Simulation summary

crystal  space group  case  theory  remark  total energy with respect to the P63mc-ordered phase [meV atom⁻¹]
Ga2SeTe  No. 164  P-3m1 ordering, 0% unlike pairs  MACE-MPA-0+D3(BJ) (machine-learned potential)  -  6.095
AsHfSbTi  No. 156  P3m1 ordering, 12% unlike pairs  r2SCAN+rVV10  doubtful: it includes the strain energy of another functional's geometry  -60.27
Ga4SbAs3  Cmc21  -  r²SCAN  -  3.079
Ga2TeS  P3m1  P3m1 order with 33% unlike pairs  PBEsol+D3(BJ)  doubtful: it includes the strain energy of another functional's geometry  -0.390